Simulation summary

## o-HfO$_{2}$ in Pca2$_{1}$, #29, complex formed by a H interstitial defect and Hf-site La, most favourable atomic arrangement for each defect charge
HSE06 results
remark: not checked against measurements
algebraically smallest eigenvalue of P$_{ij}$, the elastic dipole tensor, in the 0 charge state (positive if the crystal expands): 17.9 eV
intermediate eigenvalue of the elastic dipole tensor in charge state 0 (positive for lattice expansion): 21.5 eV
elastic dipole tensor, max. principal value (q = 0, > 0 for expansion): 23.2 eV